Computed values

Crystal	Symmetry	System	Method	Remark	Result
PtS2Se2Sn	Cm, #8	freestanding sheet, 1-layer-thick film	r²SCAN+D3(BJ)-ATM+SOC	doubtful	ionization potential 5.67 eV
Y3Cu2Al	P4/mmm	(110) surface, 9.7 Å film	DFT (PBEsol)	-	work function 3.36 eV